Simulation summary

compound & symmetry & system & method & remark & result \\
\hline
β-Ga2O3 & C2/m & vacancy of O, charge +1, spin 1/2, on the O site with 3 Ga at a mean 1.91 Å, about Cs symmetry, nucleus: O with 4 Ga at 1.87 to 2.07 Å, 1.87 Å from the atom with the most spin & r2SCAN on HSE06 geometries & this charge is never the stable one & quadrupole coupling eQVzz/h of ¹⁷O -2.58 MHz; net spin on the atom (in its Voronoi cell) 0.036 electrons \\
hydroxylated monoclinic HfO2(-111), with 2.3 terminal OH and 2.3 bridging OH per nm² & - & C atom (bonded to H, O and C, and to O of the surface) of intact adsorbed MeCHO, coverage 0.76 per nm² & r2SCAN+rVV10 & a bond of the surface opens & bond length C-H 1.10 Å; bond length C-O 1.37 Å; bond length C-C 1.51 Å; bond length C-O (to the surface) 1.47 Å; height above the adsorbate-free surface's top heavy atom 0.4 Å \\
electron-induced dipolar dissociation of gaseous OsOCl4 into O⁻ and OsCl4⁺ & - & - & r2SCAN-D4//ωB97X-D3(BJ) & not checked against measurements & thermochemical threshold energy at 0 K 12.14 eV \\
single In atom inserted into an amorphous SiN:H network with 20 at.% H & - & q = +1, ensemble mean over amorphous models, lowest-energy site in each & DFT-r2SCAN & this method missed its lab check; the glass is a bond-switching model; the guest binds to a flaw of the glass in some cells & distance from In to its nearest atom 2.42 Å \\
gaseous IrMe(CO) & - & name: carbonyl(methyl)iridium & binary-encounter-Bethe (BEB) theory on Hartree-Fock orbitals with an ωB97M-V threshold & not checked against measurements; Hartree-Fock's electronic state may differ from DFT's & total electron-impact ionization cross section at 50 eV 11.8 Å²; total electron-impact ionization cross section at 70 eV 12.4 Å²; total electron-impact ionization cross section at 100 eV 12.2 Å²; total electron-impact ionization cross section at 200 eV 9.87 Å²; total electron-impact ionization cross section at 500 eV 5.92 Å²; total electron-impact ionization cross section at 1000 eV 3.62 Å² \\
two-atom system of uncharged Mg and Ru in free space & - & energetically lowest electronic state obtained & scalar-relativistic r2SCAN & - & highest occupied orbital energy (1.8 Å apart) -3.62 eV; highest occupied orbital energy (2 Å apart) -3.29 eV; highest occupied orbital energy (2.2 Å apart) -3.10 eV; highest occupied orbital energy (2.4 Å apart) -3.94 eV \\
Ru(0001), with a full layer of H in fcc hollows & - & reaction aniline → NHPh* + H* (by N-H scission), 1.01 nm² cell, gas at 10 Pa & transition-state theory on rev-vdW-DF2//r2SCAN+rVV10 & this method missed its lab check on sticking probabilities & Arrhenius activation energy of the reaction from the adsorbed state (250 °C) 1.77 eV; log10 of the rate constant of the reaction from the adsorbed state in s⁻¹ (250 °C) -4.7; log10 of the reverse rate constant in s⁻¹ (250 °C) 12.6; log10 of the reaction probability per collision (250 °C) -16.0 \\
gas-phase reaction Si(OCH3)3(CH2CH2CH3) + HOSiH2OSiH2OH → Si(OCH3)2(CH2CH2CH3)(OSiH2OSiH2OH) + CH3OH & - & second reactant: a molecular model of a pair of neighbouring silanols; surface modeled: silica & ωB97X-D3(BJ) & - & reaction entropy at 298 K and 1 bar -41.5 J/(mol K); zero-point contribution to the reaction enthalpy 3.5 kJ/mol \\